Formula & Space group & System & Functional & Remark & top zone-centre optical mode [1/cm] \\
\hline
In$_{2}$GaAlAs$_{4}$ & P$\bar{4}$m2, No. 115 & on the lattice of In2GaAlSb4 & DFT-r2SCAN & without LO-TO splitting & 285 \\